Calculated properties

Task: estimate the scalar-relativistic MP2 result for an isolated pair of neutral Se and La atoms (lowest electronic state found, relative to the separate atoms) (remark: not checked against measurements).
Answer: interaction energy ΔE_int at 1.8 Å 5.351 eV, interaction energy ΔE_int at 2 Å -1.343 eV and interaction energy ΔE_int at 2.2 Å -4.332 eV

Q: What does scalar-relativistic r2SCAN give for a neutral Si atom interacting with a neutral Cr atom in vacuum (lowest-lying state found, measured from the free-atom dissociation limit) (remark: not checked against measurements)?
A: The interaction energy ΔE_int at 1.6 Å is 2.917 eV, the interaction energy ΔE_int at 1.8 Å is 0.025 eV and the interaction energy ΔE_int at 2 Å is -1.167 eV.

Q: What does scalar-relativistic CCSD(T) give for a neutral Na atom interacting with a neutral Tc atom in vacuum (lowest-lying state found, measured from the free-atom dissociation limit) (remark: not checked against measurements; less sure, as one determinant describes the pair poorly)?
A: The interaction energy ΔE_int at 0.8 Å is 191.9 eV, the interaction energy ΔE_int at 2 Å is 1.547 eV, the interaction energy ΔE_int at 2.2 Å is 0.428 eV and the interaction energy ΔE_int at 2.4 Å is -0.158 eV.

Task: estimate the scalar-relativistic MP2 result for a neutral C atom interacting with a neutral Sn atom in vacuum (lowest-lying state found, measured from the free-atom dissociation limit) (remark: not checked against measurements).
Answer: interaction energy ΔE_int at 0.15 Å 9863.5 eV, interaction energy ΔE_int at 0.2 Å 5779.2 eV, interaction energy ΔE_int at 0.25 Å 3609.3 eV, interaction energy ΔE_int at 0.3 Å 2365.7 eV, interaction energy ΔE_int at 0.35 Å 1627.6 eV and interaction energy ΔE_int at 0.4 Å 1168.6 eV

Task: estimate the scalar-relativistic PBE0 result for an isolated neutral Fe–Fe atom pair (lowest-lying state found, measured from the free-atom dissociation limit) (remark: not checked against measurements).
Answer: interaction energy ΔE_int at 2 Å -0.336 eV

Q: What does scalar-relativistic r2SCAN give for an isolated pair of neutral K and Kr atoms (lowest electronic state found, relative to the separate atoms) (remark: not checked against measurements)?
A: The interaction energy ΔE_int at 0.6 Å is 731.8 eV, the interaction energy ΔE_int at 0.7 Å is 459.3 eV, the interaction energy ΔE_int at 0.8 Å is 304.3 eV, the interaction energy ΔE_int at 0.9 Å is 205.7 eV, the interaction energy ΔE_int at 1 Å is 139.3 eV and the interaction energy ΔE_int at 1.1 Å is 96.18 eV.

Task: estimate the scalar-relativistic PBE0 result for a neutral Zn atom interacting with a neutral Os atom in vacuum (lowest-lying state found, measured from the free-atom dissociation limit) (remark: not checked against measurements; lacks spin-orbit coupling, which matters here).
Answer: interaction energy ΔE_int at 1 Å 164.2 eV, interaction energy ΔE_int at 1.1 Å 102.6 eV, interaction energy ΔE_int at 1.2 Å 64.96 eV, interaction energy ΔE_int at 1.3 Å 41.78 eV, interaction energy ΔE_int at 1.4 Å 27.31 eV and interaction energy ΔE_int at 1.5 Å 17.49 eV

Task: estimate the scalar-relativistic CCSD(T) result for a neutral Na atom interacting with a neutral Rb atom in vacuum (lowest-lying state found, measured from the free-atom dissociation limit) (remark: not checked against measurements).
Answer: interaction energy ΔE_int at 1.1 Å 56.59 eV, interaction energy ΔE_int at 1.2 Å 40.33 eV, interaction energy ΔE_int at 1.3 Å 28.67 eV, interaction energy ΔE_int at 1.4 Å 20.24 eV, interaction energy ΔE_int at 1.5 Å 14.23 eV and interaction energy ΔE_int at 1.6 Å 10.00 eV

Q: What does scalar-relativistic Hartree-Fock give for an isolated pair of neutral Te and Hg atoms (lowest electronic state found, relative to the separate atoms) (remark: not checked against measurements)?
A: The interaction energy ΔE_int at 0.4 Å is 8916.0 eV, the interaction energy ΔE_int at 0.45 Å is 6246.1 eV, the interaction energy ΔE_int at 0.5 Å is 4535.9 eV, the interaction energy ΔE_int at 0.6 Å is 2560.2 eV, the interaction energy ΔE_int at 0.7 Å is 1492.1 eV and the interaction energy ΔE_int at 0.8 Å is 900.2 eV.

Q: What does scalar-relativistic PBE0 give for a neutral Mg atom interacting with a neutral La atom in vacuum (lowest-lying state found, measured from the free-atom dissociation limit) (remark: not checked against measurements)?
A: The interaction energy ΔE_int at 0.6 Å is 727.8 eV, the interaction energy ΔE_int at 0.7 Å is 440.1 eV, the interaction energy ΔE_int at 0.8 Å is 272.0 eV, the interaction energy ΔE_int at 0.9 Å is 176.4 eV, the interaction energy ΔE_int at 1 Å is 120.8 eV and the interaction energy ΔE_int at 1.1 Å is 86.47 eV.

Q: What does scalar-relativistic PBE0 give for a neutral Hf atom interacting with a neutral Ta atom in vacuum (lowest-lying state found, measured from the free-atom dissociation limit) (remark: not checked against measurements)?
A: The interaction energy ΔE_int at 0.9 Å is 432.3 eV and the interaction energy ΔE_int at 1 Å is 255.3 eV.

Task: estimate the scalar-relativistic ωB97M-V result for a neutral Ar atom interacting with a neutral Ge atom in vacuum (lowest-lying state found, measured from the free-atom dissociation limit) (remark: not checked against measurements).
Answer: interaction energy ΔE_int at 1.1 Å 67.99 eV, interaction energy ΔE_int at 1.2 Å 45.70 eV, interaction energy ΔE_int at 1.3 Å 30.63 eV, interaction energy ΔE_int at 1.4 Å 20.56 eV, interaction energy ΔE_int at 1.5 Å 13.85 eV and interaction energy ΔE_int at 1.6 Å 9.373 eV

Q: What does scalar-relativistic LDA give for a neutral N atom interacting with a neutral Ta atom in vacuum (lowest-lying state found, measured from the free-atom dissociation limit) (remark: not checked against measurements)?
A: The interaction energy ΔE_int at 0.5 Å is 756.5 eV, the interaction energy ΔE_int at 0.6 Å is 414.9 eV and the interaction energy ΔE_int at 0.7 Å is 231.6 eV.

Task: estimate the scalar-relativistic ωB97M-V result for an isolated pair of neutral C and Ag atoms (lowest electronic state found, relative to the separate atoms) (remark: not checked against measurements).
Answer: interaction energy ΔE_int at 0.45 Å 796.1 eV, interaction energy ΔE_int at 0.5 Å 596.2 eV, interaction energy ΔE_int at 0.6 Å 336.3 eV, interaction energy ΔE_int at 0.7 Å 188.0 eV, interaction energy ΔE_int at 0.8 Å 107.2 eV and interaction energy ΔE_int at 0.9 Å 62.78 eV

Task: estimate the scalar-relativistic r2SCAN result for a neutral Ca atom interacting with a neutral Br atom in vacuum (lowest-lying state found, measured from the free-atom dissociation limit) (remark: not checked against measurements).
Answer: interaction energy ΔE_int at 2 Å -1.274 eV and interaction energy ΔE_int at 2.2 Å -3.275 eV

Q: What does scalar-relativistic MP2 give for a neutral Ga atom interacting with a neutral As atom in vacuum (lowest-lying state found, measured from the free-atom dissociation limit) (remark: not checked against measurements)?
A: The interaction energy ΔE_int at 1.2 Å is 39.30 eV, the interaction energy ΔE_int at 1.3 Å is 24.54 eV, the interaction energy ΔE_int at 1.4 Å is 15.02 eV, the interaction energy ΔE_int at 1.5 Å is 8.792 eV, the interaction energy ΔE_int at 1.6 Å is 4.730 eV and the interaction energy ΔE_int at 1.8 Å is 0.503 eV.

Q: What does scalar-relativistic LDA give for a neutral Cr atom interacting with a neutral As atom in vacuum (lowest-lying state found, measured from the free-atom dissociation limit) (remark: not checked against measurements)?
A: The interaction energy ΔE_int at 0.25 Å is 8406.7 eV, the interaction energy ΔE_int at 0.3 Å is 5467.2 eV, the interaction energy ΔE_int at 0.35 Å is 3768.6 eV, the interaction energy ΔE_int at 0.4 Å is 2597.3 eV, the interaction energy ΔE_int at 0.45 Å is 1798.0 eV and the interaction energy ΔE_int at 0.5 Å is 1280.4 eV.

Task: estimate the scalar-relativistic PBE0 result for an isolated pair of neutral Mn and Ge atoms (lowest electronic state found, relative to the separate atoms) (remark: not checked against measurements).
Answer: interaction energy ΔE_int at 1.2 Å 39.95 eV, interaction energy ΔE_int at 1.3 Å 25.50 eV, interaction energy ΔE_int at 1.4 Å 15.98 eV, interaction energy ΔE_int at 1.5 Å 9.827 eV, interaction energy ΔE_int at 1.6 Å 5.818 eV and interaction energy ΔE_int at 1.8 Å 1.149 eV

Q: What does scalar-relativistic Hartree-Fock give for a neutral Cr atom interacting with a neutral Mo atom in vacuum (lowest-lying state found, measured from the free-atom dissociation limit) (remark: not checked against measurements)?
A: The interaction energy ΔE_int at 0.6 Å is 946.5 eV, the interaction energy ΔE_int at 0.7 Å is 532.5 eV, the interaction energy ΔE_int at 0.8 Å is 296.9 eV, the interaction energy ΔE_int at 0.9 Å is 171.2 eV, the interaction energy ΔE_int at 1 Å is 102.1 eV and the interaction energy ΔE_int at 1.1 Å is 62.61 eV.

Q: What does scalar-relativistic Hartree-Fock give for a neutral Te atom interacting with a neutral Lu atom in vacuum (lowest-lying state found, measured from the free-atom dissociation limit) (remark: not checked against measurements)?
A: The interaction energy ΔE_int at 1.5 Å is 41.10 eV, the interaction energy ΔE_int at 1.6 Å is 28.55 eV, the interaction energy ΔE_int at 1.8 Å is 12.66 eV, the interaction energy ΔE_int at 2 Å is 4.295 eV, the interaction energy ΔE_int at 2.2 Å is 0.008 eV and the interaction energy ΔE_int at 2.4 Å is -1.931 eV.

Task: estimate the scalar-relativistic MP2 result for an isolated pair of neutral Be and Tl atoms (lowest electronic state found, relative to the separate atoms) (remark: not checked against measurements; lacks spin-orbit coupling, which matters here).
Answer: interaction energy ΔE_int at 1.3 Å 14.89 eV, interaction energy ΔE_int at 1.4 Å 10.05 eV, interaction energy ΔE_int at 1.5 Å 6.774 eV, interaction energy ΔE_int at 1.6 Å 4.554 eV, interaction energy ΔE_int at 1.8 Å 2.087 eV and interaction energy ΔE_int at 2 Å 0.502 eV

Q: What does scalar-relativistic r2SCAN give for a neutral Ti atom interacting with a neutral Os atom in vacuum (lowest-lying state found, measured from the free-atom dissociation limit) (remark: not checked against measurements)?
A: The interaction energy ΔE_int at 0.3 Å is 9368.7 eV, the interaction energy ΔE_int at 0.35 Å is 6261.0 eV, the interaction energy ΔE_int at 0.4 Å is 4279.3 eV, the interaction energy ΔE_int at 0.45 Å is 2993.6 eV, the interaction energy ΔE_int at 0.5 Å is 2149.9 eV and the interaction energy ΔE_int at 0.6 Å is 1177.6 eV.

Task: estimate the scalar-relativistic r2SCAN result for a neutral O atom interacting with a neutral As atom in vacuum (lowest-lying state found, measured from the free-atom dissociation limit) (remark: not checked against measurements).
Answer: interaction energy ΔE_int at 0.15 Å 8897.8 eV, interaction energy ΔE_int at 0.2 Å 5086.4 eV, interaction energy ΔE_int at 0.25 Å 3240.0 eV, interaction energy ΔE_int at 0.3 Å 2181.1 eV, interaction energy ΔE_int at 0.35 Å 1478.3 eV and interaction energy ΔE_int at 0.4 Å 1027.0 eV

Task: estimate the scalar-relativistic LDA result for a neutral Cu atom interacting with a neutral Ge atom in vacuum (lowest-lying state found, measured from the free-atom dissociation limit) (remark: not checked against measurements).
Answer: interaction energy ΔE_int at 1.2 Å 33.55 eV, interaction energy ΔE_int at 1.3 Å 19.83 eV, interaction energy ΔE_int at 1.4 Å 11.10 eV, interaction energy ΔE_int at 1.5 Å 5.533 eV, interaction energy ΔE_int at 1.6 Å 1.994 eV and interaction energy ΔE_int at 1.8 Å -1.619 eV